* low quartz (SiO2): WC total-energy difference E − E_C2 -59.66 meV per atom